DFT results

scalar-relativistic r2SCAN gives an isolated pair of neutral Si and Se atoms (lowest electronic state found) a HOMO level at 0.2 Å separation of -3.99 eV, a HOMO level at 0.25 Å separation of -3.31 eV, a HOMO level at 0.3 Å separation of -2.98 eV, a HOMO level at 0.35 Å separation of -3.70 eV, a HOMO level at 0.4 Å separation of -3.58 eV and a HOMO level at 0.45 Å separation of -2.90 eV.
DFT-r2SCAN gives H_i in a-In-Zn-O (In:Zn = 1:5) (charge -1, H coordinated by 2 Zn (1.66 Å, 1.68 Å), nearest-neighbour O of H at 2.60 Å) (remark: a learned potential made the glass; this method's wavenumbers just missed their lab check) an ω_max of H (harmonic) of 1522 cm⁻¹ and a Bader charge on H of -0.41 e.